1. HfZrNb2O8 (No. 115), -3% biaxial strain in the (001) plane: DFT-PBE strain component in the direction normal to (001) 1.924 %
2. HfTiN2 (P4/mmm), +3% biaxial strain in the (001) plane: DFT-PBEsol strain component in the direction normal to (001) -1.161 %
3. ordered Hf0.8Zr0.2N (No. 87), +0.8% biaxial strain in the (001) plane: DFT-r2SCAN strain component in the direction normal to (001) -0.319 %
4. Mg2SO (No. 123), -0.5% biaxial strain in the (001) plane: DFT-PBEsol strain component in the direction normal to (001) 0.261 %
5. rutile VO2, +2.4% biaxial strain in the (001) plane: DFT-PBE strain component in the direction normal to (001) -1.360 %
6. RuO2 (No. 136), -2.4% biaxial strain in the (001) plane: DFT-PBEsol strain component in the direction normal to (001) 1.766 %
7. SrCu2O2 (No. 141), +0.8% biaxial strain in the (001) plane: DFT-PBE strain component in the direction normal to (001) -0.565 %
8. ThPt2Si2 (No. 129), -1% biaxial strain in the (001) plane: DFT-r2SCAN strain component in the direction normal to (001) 1.087 %
9. Sr2TiNbO6 (P4/mmm), -2% biaxial strain in the (001) plane: DFT-PBE strain component in the direction normal to (001) 1.213 %
10. GdRu2Ge2 (No. 139), +0.5% biaxial strain in the (001) plane: DFT-PBEsol strain component in the direction normal to (001) -0.487 %
11. Ca3Cu2FeO6 (P4/mmm), +1.5% biaxial strain in the (001) plane: DFT-PBEsol strain component in the direction normal to (001) -0.632 %
12. B7N6P (I-4m2), +1.5% biaxial strain in the (001) plane: DFT-PBEsol strain component in the direction normal to (001) -0.913 %
13. Mn3Sn (I4/mmm), +2.4% biaxial strain in the (001) plane: DFT-PBEsol strain component in the direction normal to (001) -2.496 %
14. Zr2Ni (No. 140), +1.2% biaxial strain in the (001) plane: DFT (LDA) strain component in the direction normal to (001) -1.323 %
15. ZnCNi3 (Pm-3m), +3% biaxial strain in the (001) plane: DFT-PBE (remark: doubtful) strain component in the direction normal to (001) -1.860 %
16. Cr2Tl (No. 139), -1.5% biaxial strain in the (001) plane: DFT-PBEsol strain component in the direction normal to (001) 2.673 %
17. K2NiF4-type Sr2RuO4, -0.8% biaxial strain in the (001) plane: DFT-PBE strain component in the direction normal to (001) 0.529 %
18. K2NiF4-type Sr2MnO4, +0.8% biaxial strain in the (001) plane: DFT-PBE strain component in the direction normal to (001) -0.537 %
19. Sc2Ru3Ni3C2 (No. 115), -1% biaxial strain in the (001) plane: DFT-PBE strain component in the direction normal to (001) 0.839 %
20. Re3Mn3In2C2 (No. 115), -1.5% biaxial strain in the (001) plane: DFT-PBEsol (remark: not the ground state) strain component in the direction normal to (001) 0.878 %
21. PtNiGe (No. 119), -1.5% biaxial strain in the (001) plane: DFT-PBE strain component in the direction normal to (001) 2.356 %
22. Ruddlesden–Popper KLaTiO4, -1% biaxial strain in the (001) plane: DFT-PBEsol strain component in the direction normal to (001) 1.206 %
23. Na3AsSe4 (No. 114), +1.5% biaxial strain in the (001) plane: DFT-PBEsol strain component in the direction normal to (001) -1.233 %
24. tetragonal AgI (P4/nmm), -1.5% biaxial strain in the (001) plane: PBE+D3(BJ) strain component in the direction normal to (001) 2.286 %